Simulation summary

Ru4CuAl5, (110) thin film, approximately 9 Å thick, {310} in cubic notation, with nickel replacing the outermost ruthenium by BEEF-vdW -> work function 4.50 eV
Ta2NbMoSe8 (Imm2), neutral Se vacancy (site 4 of 4), 24-atom cell, from the pure elements by HSE06 (remark: doubtful: it includes the strain energy of another functional's geometry) -> defect formation energy 2.70 eV